Task: estimate the r2SCAN meta-GGA result for Sr(IO3)2 [P-1].
Answer: energy above hull 0.0 meV/atom, cohesive energy 3.51 eV/atom, density 5.00 g/cm³ and formation energy with spin-orbit coupling -1.121 eV/atom
In the lab, Sr(IO3)2 (P-1) shows a density of 5.05 g/cm³ (triclinic, single crystal) and a formation enthalpy of -1019.2 kJ/mol, or -1.1737 eV/atom (298 K).

Task: estimate the r2SCAN meta-GGA result for ordered W1.5Mo1.5Al [R32].
Answer: elastic constant (C11) 431 GPa, elastic constant (C12) 151 GPa, elastic constant (C13) 171 GPa, elastic constant (C33) 411 GPa, elastic constant (C44) 160 GPa and elastic constant (C14) 27.7 GPa

Task: estimate the r2SCAN meta-GGA result for Ca2AgGa [Fm-3m].
Answer: permittivity at 633 nm (ε1) -2.3 and permittivity at 633 nm (ε2) 5.7

Task: estimate the r2SCAN meta-GGA result for Zr4ZnSnC2 [P-6m2].
Answer: absorption of a small sphere in water (400 to 700 nm) 16 μm²/μm³ and absorption of a small sphere in water (700 to 1350 nm) 6.4 μm²/μm³